Calculated properties

Formula & System & Method & Remark & Adsorbate-induced shift in the spin moment of the FM slab [μB per molecule] \\
\hline
clean cobalt (0001) surface & ordered monolayer of the carboxylic acid C12H24O3 (R-COOH → RCOO* + ½ H2, R = 11-hydroxyundecyl), 4.76 × 10¹⁴ molecules/cm², 1 per cell & rev-vdW-DF2 & not checked against measurements; uncertain by about 0.2 μB & 0.0 \\
clean nickel (111) surface & ordered monolayer of the sulfonic acid C8H18O3S (R-SO3H → RSO3* + ½ H2, R = octyl), 3.85 × 10¹⁴ molecules/cm², 1 per cell & rev-vdW-DF2 & not checked against measurements; uncertain by about 0.2 μB & 0.2 \\